* Ti3SnO8 (P2), (001) surface, ending in O over O and 2 Ti, from the bulk band edges: r2SCAN electron affinity 4.51 eV
* monoclinic strontium molybdenum oxide (Sr4MoO6) (C2/c, monoclinic), (11-1) slab, top layer Sr2O2, then Sr, from the bulk band edges: r2SCAN+U electron affinity 0.93 eV
* hexagonal NaNd3GeS7(10-10) surface (P6_3, hexagonal), top layer S, then S and Nd, from the bulk band edges: HSE06 (remark: 4f levels left out) electron affinity 3.53 eV
* monoclinic calcium copper oxide (Ca5CuO6) (C2/m, monoclinic), (10-1) slab, top layer O, then Ca5CuO4, from the bulk band edges: r2SCAN electron affinity 2.69 eV
* monoclinic Mg3PdO2(BO3)2(100) surface (C2/m, monoclinic), top layer O, then Mg, O and B, from the bulk band edges: r2SCAN electron affinity 4.89 eV
* orthorhombic Sr2LaCu2GaO7(310) surface (Ima2, orthorhombic), top layer Ga, then O, from the bulk band edges: r2SCAN electron affinity 3.75 eV
* orthorhombic barium uranium oxide (BaUO4) (Pbcm, orthorhombic), (102) slab, top layer O, then O and 2 O, from the bulk band edges: HSE06 electron affinity 3.02 eV
* Y2Ti2O7 (C2/m), (010) surface, ending in Y over 2 O, from the bulk band edges: HSE06 electron affinity 0.96 eV
* hexagonal Li8SiO6(11-20) surface (P6_3cm, hexagonal), top layer O, then 3 Li (out of Li3O) and Li2O2, from the bulk band edges: HSE06 electron affinity -0.36 eV
* orthorhombic C3H9F6N3O2V2(010) surface (P222_1, orthorhombic), top layer 2 H, then HC2 (out of H4C2), half a layer of H, half a layer of N, half a layer of H, 2 N, 3 H (out of H4C2), 2 F, C and 2 F, from the bulk band edges: r2SCAN+U+rVV10 electron affinity 1.35 eV
* monoclinic platinum tin selenide (PtSnSe4) (C2/m, monoclinic), (100) slab, top layer Se, then Se and PtSn, from the bulk band edges: HSE06 electron affinity 4.55 eV
* monoclinic Ba2Cu(OH)6(010) surface (P2_1/c, monoclinic), top layer H, then half a layer of O4H2 and BaH, from the bulk band edges: r2SCAN electron affinity 2.11 eV
* tetragonal double perovskite Sr2CdWO6(001) surface (I4/m, tetragonal), top layer O, then 2 Sr, from the bulk band edges: HSE06 electron affinity 0.59 eV
* monoclinic BaTeO4(100) surface (P2_1/c, monoclinic), top layer O, then Ba, from the bulk band edges: HSE06 electron affinity 1.89 eV
* wurtzite AlSb(21-30) surface, top layer AlSb, then AlSb, from the bulk band edges: r2SCAN+rVV10 electron affinity 3.55 eV [lab value: AlSb (zincblende, F-43m): electron affinity = 3.6 eV (300 K)]
* triclinic iron vanadium molybdenum oxide (FeVMoO7) (P-1, triclinic), (100) slab, top layer O, then O and Fe, from the bulk band edges: HSE06 electron affinity 5.09 eV
* monoclinic Ba5Ru2O9(O2) (C2/c, monoclinic), (110) slab, top layer Ba (out of Ba3Ru2), then O, half a layer of O, 2 O, Ba2Ru2 (out of Ba3Ru2) and 2 O, from the bulk band edges: HSE06 electron affinity 1.57 eV
* Sn2P2S6 (P21/c), (001) surface, ending in S over Sn, from the bulk band edges: r2SCAN electron affinity 3.93 eV
* Bi10Mo3O24 (C2), (100) surface, ending in O over Bi and O, from the bulk band edges: HSE06 electron affinity 3.17 eV
* orthorhombic barium neodymium cobalt oxide (BaNd2CoO5) (Immm, orthorhombic), (013) slab, top layer CoO, then O, from the bulk band edges: HSE06 (remark: 4f levels left out) electron affinity 1.74 eV
* K2Mn(SO4)2·2H2O (P-1), (103) surface, ending in O4H over OH, from the bulk band edges: HSE06 electron affinity 0.94 eV
* tetragonal magnesium mercury cadmium selenide (MgHgCd2Se4) (I-42m, tetragonal), (110) slab, top layer MgHgSe2, then Cd2Se2, from the bulk band edges: r2SCAN+rVV10 electron affinity 4.92 eV
* monoclinic IrSiTe(100) surface (P2_1/c, monoclinic), top layer Te, then Ir, from the bulk band edges: HSE06 electron affinity 3.95 eV
* rhombohedral Ni2Ge(BO3)2(0001) surface (R-3, rhombohedral), top layer half a layer of Ge, then BO3, from the bulk band edges: r2SCAN+U+rVV10 electron affinity 2.69 eV